Q: What does r2SCAN on r2SCAN+rVV10 geometries give for the reaction Si-CH3 + H2O → Si-OH + CH4 of one molecule with one Si-CH3 bond in porous organosilicate glass (SiCOH) with two methyl groups to three Si (modelled as Si27C18O45H54) (at one 1.84 Å bond picked as typical, with the attacked Si bonded to 3 O and 1 C, and the leaving C to 3 H and 1 Si at angles of 111°, 111° and 112° to the bond) (remark: not checked against measurements; the glass is a bond-switching model)?
A: The pre-reactive complex energy relative to the separated reactants (free molecule and empty glass) is -0.08 eV.

Task: estimate the PBE0-D3(BJ) on r2SCAN+rVV10 geometries result for the reaction Si-N + CH3OH → Si-OCH3 + H-N of one molecule with one Si-N bond in a-SiN:H ([H] = 20 at.%, cell composition Si₄₄N₆₂H₂₆) (single representative site, r(Si–N) = 1.76 Å, 4 N on the attacked Si, 1 H + 2 Si on the leaving N, angles to the bond 103°/121°) (remark: not checked against measurements; the glass is a bond-switching model; other bonds change too).
Answer: pre-reactive complex energy relative to the separated reactants (free molecule and empty glass) 0.75 eV

Q: What does r2SCAN on r2SCAN+rVV10 geometries give for the reaction Si-N + CH3OH → Si-OCH3 + H-N of one molecule with one Si-N bond in hydrogenated a-SiCN containing 39 atom % H (Si₃₆N₂₂C₂₈H₅₄ supercell) (single representative site, d(Si–N) = 1.72 Å, attacked Si coordination: 2 N + 2 C, leaving N coordination: 3 Si, ∠Si–N–Si = 113° and 121° to the breaking bond) (remark: not checked against measurements; the glass is a bond-switching model)?
A: The pre-reactive complex energy relative to the separated reactants (free molecule and empty glass) is -0.28 eV.

Q: What does rev-vdW-DF2 on r2SCAN+rVV10 geometries give for the reaction B-O + HCl → B-Cl + H-O of one molecule with one B-O bond in BPSG with an atomic ratio B:P:Si = 3:2:14 (modeled as Si₂₈B₆P₄O₇₅) (B–O scission at a site chosen as representative, 1.38 Å bond, target B bound to 3 O, leaving-group O shared by 1 B and 1 P with a bridging angle of 142°) (remark: not checked against measurements; the glass is a bond-switching model)?
A: The pre-reactive complex energy relative to the separated reactants (free molecule and empty glass) is -0.13 eV.

Q: What does r2SCAN on r2SCAN+rVV10 geometries give for the reaction Mg-O + H2O → Mg-OH + H-O of one molecule with one Mg-O bond in MgAl₂O₄ (amorphous) (single typical site, bond length 2.05 Å, first shell of target Mg: 5 O, of leaving O: 3 Al and 1 Mg, angles to the bond at O: 96°, 111°, 114°) (remark: not checked against measurements; a learned potential made the glass; other bonds change too; the search is unsure in glasses with a metal)?
A: The pre-reactive complex energy relative to the separated reactants (free molecule and empty glass) is 0.94 eV.

Q: What does PBE0-D3(BJ) on r2SCAN+rVV10 geometries give for the reaction Si-OH + H2 → Si-H + H2O of one molecule with one Si-OH bond in amorphous SiO₂ network averaging 1/6 OH group per Si atom (model stoichiometry Si₃₆O₇₅H₆) (reaction at Si in 4-fold O coordination, cleaving a representative 1.62 Å bond to O that links 1 H and 1 Si at an angle of 116°) (remark: not checked against measurements; the glass is a bond-switching model)?
A: The pre-reactive complex energy relative to the separated reactants (free molecule and empty glass) is 0.11 eV.

Q: What does rev-vdW-DF2 on r2SCAN+rVV10 geometries give for the reaction Si-O + HF → Si-F + H-O of one molecule with one Si-O bond in fluorosilicate glass (SiOF) with 7% F (modelled as Si36F8O68) (at one 1.63 Å bond picked for a low transition state, with the attacked Si bonded to 4 O, and the leaving O to 2 Si at an angle of 132° to the bond) (remark: not checked against measurements; the glass is a bond-switching model)?
A: The pre-reactive complex energy relative to the separated reactants (free molecule and empty glass) is -0.44 eV.

Q: What does r2SCAN on r2SCAN+rVV10 geometries give for the reaction Si-CH3 + NH3 → Si-NH2 + CH4 of one molecule with one Si-CH3 bond in a-SiC:H (42 at.% H, Si₄₀C₄₄H₆₀) (single typical site, bond length 1.88 Å, first shell of target Si: 4 C, of leaving C: 3 H and 1 Si, angles to the bond at C: 106°, 108°, 120°) (remark: not checked against measurements; the glass is a bond-switching model)?
A: The pre-reactive complex energy relative to the separated reactants (free molecule and empty glass) is 0.23 eV.

Q: What does PBE0-D3(BJ) on r2SCAN+rVV10 geometries give for the reaction Si-O + H2O → Si-OH + H-O of one molecule with one Si-O bond in amorphous SiO2 of ordinary density, built by bond switching (at one 1.64 Å bond picked for a low product, with the attacked Si bonded to 4 O, and the leaving O to 2 Si at an angle of 143° to the bond) (remark: not checked against measurements; the glass is a bond-switching model)?
A: The pre-reactive complex energy relative to the separated reactants (free molecule and empty glass) is -0.25 eV.

Task: estimate the r2SCAN+rVV10 result for the reaction B-N + H2 → B-H + H-N of one molecule with one B-N bond in amorphous SiBCN network in which 8% of the atoms are hydrogen (simulation cell Si₂₈B₂₄N₅₄C₈H₁₀) (attack on B bonded to 2 N and 1 C at one representative 1.46 Å bond, displacing N bonded to 2 B and 1 Si at 113° and 137° to the breaking bond) (remark: not checked against measurements; the glass is a bond-switching model; this glass's gap and easiest reactions may be those of defects).
Answer: pre-reactive complex energy relative to the separated reactants (free molecule and empty glass) -0.16 eV

Q: What does r2SCAN on r2SCAN+rVV10 geometries give for the reaction Si-C + NH3 → Si-NH2 + H-C of one molecule with one Si-C bond in amorphous SiOCN network in which 11% of the atoms are hydrogen (simulation cell Si₄₀O₄₀N₁₈C₁₀H₁₄) (scission of a representative 1.84 Å bond, with 1 O and 3 C around the attacked silicon and 2 H and 2 Si around the leaving carbon, whose other bonds lie 105°, 109° and 114° from it) (remark: not checked against measurements; the glass is a bond-switching model; other bonds change too)?
A: The pre-reactive complex energy relative to the separated reactants (free molecule and empty glass) is -0.40 eV.

Task: estimate the PBE0-D3(BJ) on r2SCAN+rVV10 geometries result for the reaction Si-O + HCl → Si-Cl + H-O of one molecule with one Si-O bond in glassy phosphosilicate network of composition Si₃₂P₄O₇₄ with 0.125 P atoms per Si (for one 1.63 Å Si–O bond chosen for its low-energy transition state, attacked Si coordinated by 4 O, leaving O by 2 Si, Si–O–Si angle 137°) (remark: not checked against measurements; the glass is a bond-switching model).
Answer: pre-reactive complex energy relative to the separated reactants (free molecule and empty glass) -0.41 eV

Task: estimate the rev-vdW-DF2 on r2SCAN+rVV10 geometries result for the reaction Si-C + HCl → Si-Cl + H-C of one molecule with one Si-C bond in hybrid organosilica glass (SiCOH) with CH₂ substituted for one in four bridging oxygens (simulation cell Si₃₂C₁₆O₄₈H₃₂) (scission of a representative 1.84 Å bond, with 3 O and 1 C around the attacked silicon and 2 H and 2 Si around the leaving carbon, whose other bonds lie 105°, 106° and 132° from it) (remark: not checked against measurements; the glass is a bond-switching model).
Answer: pre-reactive complex energy relative to the separated reactants (free molecule and empty glass) -0.35 eV

Q: What does r2SCAN on r2SCAN+rVV10 geometries give for the reaction Al-O + NH3 → Al-NH2 + H-O of one molecule with one Al-O bond in amorphous Zr2Al2O7 (at one 1.79 Å bond picked for a low product, with the attacked Al bonded to 4 O, and the leaving O to 2 Al and 1 Zr at angles of 112° and 135° to the bond) (remark: not checked against measurements; a learned potential made the glass; other bonds change too; the search is unsure in glasses with a metal)?
A: The pre-reactive complex energy relative to the separated reactants (free molecule and empty glass) is 1.27 eV.

Q: What does PBE0-D3(BJ) on r2SCAN+rVV10 geometries give for the reaction Zn-O + H2O → Zn-OH + H-O of one molecule with one Zn-O bond in Zn₂SiO₄ (amorphous) (single representative site, r(Zn–O) = 1.96 Å, 4 O on the attacked Zn, 1 Si + 2 Zn on the leaving O, angles to the bond 113°/121°) (remark: not checked against measurements; a learned potential made the glass; other bonds change too; the search is unsure in glasses with a metal)?
A: The pre-reactive complex energy relative to the separated reactants (free molecule and empty glass) is -0.29 eV.

Task: estimate the PBE0-D3(BJ) on r2SCAN+rVV10 geometries result for the reaction Si-Si + HF → Si-F + H-Si of one molecule with one Si-Si bond in amorphous SiOₓ with x = 1.5 (modelled as Si44O66) (at one 2.37 Å bond picked for a low product, with the attacked Si bonded to 3 O and 1 Si, and the leaving Si to 2 O and 2 Si at angles of 99°, 109° and 117° to the bond) (remark: not checked against measurements; the glass is a bond-switching model).
Answer: pre-reactive complex energy relative to the separated reactants (free molecule and empty glass) -0.20 eV